Computed values

- hexagonal Zr₂Hf₂CdN₃(10-12) surface (space group P6₃/mmc): r2SCAN meta-GGA WF 3.26 eV
- hexagonal AlNi₆Nb(0001) surface (space group P6₃/mmc), NSP calculation: r2SCAN meta-GGA specific surface energy 2.37 J m-2
- rhombohedral ordered GeTe₀.₈₇₅Se₀.₁₂₅ (space group R3m): r2SCAN+rVV10 volume 26.8 Å3/atom
- tetragonal LaPb₄Te₅(110) surface (space group I4/mmm): r2SCAN meta-GGA specific surface energy 0.25 J m-2
- Si16BC15 (space group Pm), no spin: r2SCANh volume 10.4 Å3/atom
- hexagonal Nb₅Ge₃B(0001) surface (space group P6₃/mcm): r2SCAN meta-GGA WF 3.56 eV
- trigonal SnZr₉Te₁₇ (space group P3m1): r2SCAN meta-GGA bulk modulus B_0 21 GPa
- triclinic OsNi₁₁P₄(100) surface (space group P1), NSP calculation: r2SCAN meta-GGA specific surface energy 1.51 J m-2